Simulation summary

According to MACE-MPA-0 (machine-learned potential), Ba2AlO3Br (space group P4/nmm) has an E_form of -2.75 eV atom⁻¹.
According to DFT-r2SCAN, La2Al (space group Pnma) has an E_form of -0.32 eV atom⁻¹.
According to rSCAN, NbSnSi6C4Ge4 (space group Amm2) (remark: doubtful: it includes the strain energy of another functional's geometry) has an E_form of 0.31 eV atom⁻¹.
At the PET-MAD-S 1.6 (machine-learned potential) level, Ti2TaSi3 (space group Cmmm) shows an E_form of -0.43 eV atom⁻¹.
According to DFT-PBEsol, W2TiTe6 (space group P-6m2) (remark: doubtful: it includes the strain energy of another functional's geometry) has an E_form of -0.16 eV atom⁻¹.
According to DFT-PBEsol, Fe2PtNi4 (space group Imm2) has an E_form of -0.06 eV atom⁻¹.
According to MACE-MPA-0 (machine-learned potential), MoPt2Cu (space group I4/mmm) has an E_form of -0.21 eV atom⁻¹.
At the DFT-r2SCAN level, YScRh2Te2 (space group P-4m2) shows an E_form of -1.22 eV atom⁻¹.
At the DFT-PBEsol level, Fe2NiRhGe8 (space group Immm) shows an E_form of -0.11 eV atom⁻¹.
According to DFT-PBEsol, TiTa2W5 (space group Pm) has an E_form of -0.06 eV atom⁻¹.
According to RPA@r2SCAN, YRu (space group P63/mmc) has an E_form of -0.20 eV atom⁻¹.
According to BEEF-vdW, Ti4TaC5 (space group I4/m) has an E_form of -0.88 eV atom⁻¹.
According to rVV10, C12H14N2O2S4 (space group P21/c) has an E_form of -0.22 eV atom⁻¹.
At the DFT-HSE06 level, YScNb2Si2 (space group Ima2) shows an E_form of -0.72 eV atom⁻¹.
According to DFT (LDA), PuSb (space group Fm-3m) has an E_form of -0.60 eV atom⁻¹. When it is measured, the formation enthalpy is -150 kJ/mol (298 K).
According to DFT-r2SCAN, RbCuSi2 (space group P42/mmc) has an E_form of 0.58 eV atom⁻¹.
According to DFT-PBEsol, Sc2NbAs3 (space group I4/mmm) has an E_form of -1.04 eV atom⁻¹.
At the MACE-MPA-0 (machine-learned potential) level, Ta3WB4 (space group P-1) shows an E_form of -0.73 eV atom⁻¹.
At the RPA@r2SCAN level, V3Al (space group Cmcm) shows an E_form of -0.18 eV atom⁻¹.
According to PET-OMAD-S (machine-learned potential), Pb2Sn2S3Se (space group R-3m) has an E_form of -0.50 eV atom⁻¹.
According to DFT-PBEsol, ZrVN2 (space group P3m1) has an E_form of -1.50 eV atom⁻¹.
At the DFT-r2SCAN level, Hf6GeAs2 (space group P-62m) (P-62m order with 42% unlike pairs) shows an E_form of -0.79 eV atom⁻¹.
According to PET-OMAD-S (machine-learned potential), CdSnSTe (space group I-4m2) has an E_form of -0.34 eV atom⁻¹.
According to DFT-PBEsol, Y2AuCu (space group Fm-3m) has an E_form of -0.57 eV atom⁻¹.